Formula  Case  Theory  Remark  Wiberg bond index of the Ti–O bond to the leaving group  Intrinsic atomic orbital (IAO) charge on the Ti center [e]  IAO charge on the leaving O [e]
the first transition state in the aqueous cleavage of the Ti-O bond of Ti(OH)2F-OTi(OH)3 (a cluster model of TiO2) by HF with H3O⁺  3 further explicit waters, etchant at 1 mol/L, its parts already together, a path on which the metal first binds the new group; at this point: Ti-F forms and 2 H transfers  ωB97M-V/SMD//B3LYP-D4  the vibrations don't confirm a saddle  0.93  1.59  -0.72